First-principles data

When tetragonal Ga₂BiSb (I4̄2d) is calculated with r2SCAN+rVV10, the crystallographic density D_x is 6.52 g/cm3, the decomposition energy ΔE_d (compound minus competing phases) is 6 meV per atom, the cohesive energy (E_coh) is 2.95 eV per atom and the total density of states (TDOS) at E_F is 0.00 per eV per atom.
We ran r2SCAN+rVV10 on a neutral Hg vacancy (V(Hg)) in tetragonal ordered Hg₀.₅Cd₀.₅Te (I4̄2d) (Hg-rich) and found that its defect formation energy is 1.49 eV.